{"formula": "single H2O inserted as an intact molecule or an OH pair into an a-InGaZnO4 model cooled at 270 K/ps", "xc": "DD-PBE0", "remark": "a learned potential made the glass; not checked against measurements, and a related check on crystals missed", "standard deviation over sites beside voids of the energy as two hydroxyls less that as the whole molecule [eV]": 0.43}
{"formula": "one added water molecule (whole or as two hydroxyls) in amorphous In-Ga oxide (In:Ga = 3:1)", "xc": "DFT (r2SCAN)", "remark": "a learned potential made the glass; not checked against measurements, and a related check on crystals missed", "standard deviation over sites beside voids of the energy as two hydroxyls less that as the whole molecule [eV]": 0.54}